First-principles data

A neutral vacancy on the gold sublattice (V_Au) (10-fold site) in tetragonal MgAu5Bi intermetallic (space group P4/mmm, no. 123) (supercell size: 28 atoms) was studied in hybrid DFT (HSE06), where its average DOS within approximately ±0.4 eV of the Fermi level equals 0.330 states/eV per atom. Neutral antisite tin on the copper sublattice (Sn_Cu) (next to 2 Cu, 6 Pd and 4 Sn) in cabriite (Pd2CuSn) (supercell size: 32 atoms) was studied in DFT-PBEsol, where its average DOS within approximately ±0.4 eV of the Fermi level equals 0.477 states/eV per atom. tetragonal MoPd2 intermetallic (space group I4/mmm, no. 139) was studied in LDA+U, where its average DOS within approximately ±0.4 eV of the Fermi level equals 0.759 states/eV per atom. Within HISS, a neutral Sc vacancy in ScZrP2 (space group R-3m) (52-atom cell) is found to have an average DOS within approximately ±0.4 eV of the Fermi level of 0.246 states/eV per atom. Within AM05, cubic Sc4As3Se (space group Pm-3m, no. 221) is found to have an average DOS within approximately ±0.4 eV of the Fermi level of 0.267 states/eV per atom. Within optB86b-vdW, tetragonal Ti2MoPd intermetallic (space group P4/mmm, no. 123) is found to have an average DOS within approximately ±0.4 eV of the Fermi level of 0.769 states/eV per atom. Within DFT (r2SCAN), a palladium-for-iridium substitution (Pd_Ir) in hexagonal Y3Ir2RhZn3 intermetallic (space group P-62m, no. 189) (16.7% Pd substitution) is found to have an average DOS within approximately ±0.4 eV of the Fermi level of 0.497 states/eV per atom. Within DFT-PBEsol, a neutral native tellurium interstitial (Te_i) in triclinic Y6Sb2As3Te (space group P-1, no. 2) (supercell size: 36 atoms) is found to have an average DOS within approximately ±0.4 eV of the Fermi level of 0.240 states/eV per atom. Within DFT-PBEsol, Rh21NiPt2 (space group Immm) is found to have an average DOS within approximately ±0.4 eV of the Fermi level of 1.446 states/eV per atom, a spin polarization P close to the Fermi level of -0.03 %, a maximum spin magnetic moment on a single atom of 0.401 μB and a ΔH_mix relative to Rh7Pt (Fm-3m) and Rh7Ni (Fm-3m) of -0.162 meV/atom. Within hybrid DFT (HSE06), a gallium-for-germanium substitution (Ga_Ge) in tetragonal La2Ir4GeAs3 (space group P-4m2, no. 115) (site fraction 1/4) is found to have an average DOS within approximately ±0.4 eV of the Fermi level of 0.367 states/eV per atom. Within hybrid DFT (HSE06), La2MnPt3As4 (space group P-4m2) (remark: not the ground state) is found to have an average DOS within approximately ±0.4 eV of the Fermi level of 0.232 states/eV per atom, a spin polarization P close to the Fermi level of 5.71 % and a maximum spin magnetic moment on a single atom of 4.288 μB. A neutral vacancy on the gallium sublattice (V_Ga) (site 3 of 3) in tetragonal Ni4AuGa3 intermetallic (space group P4/mmm, no. 123) (supercell size: 32 atoms) was studied in hybrid DFT (HSE06), where its average DOS within approximately ±0.4 eV of the Fermi level equals 0.358 states/eV per atom.